First-principles data

* fluorite-type ScH2 (space group Fm-3m): r²SCAN relative energy of the rutile phase 264 meV per atom
* Rh2As (space group Fm-3m): r²SCAN relative energy of the rutile phase 502 meV per atom
* cubic LaH2: r²SCAN relative energy of the rutile phase 259 meV per atom
* cubic PdIn2 (space group Fm-3m): r²SCAN relative energy of the rutile phase 181 meV per atom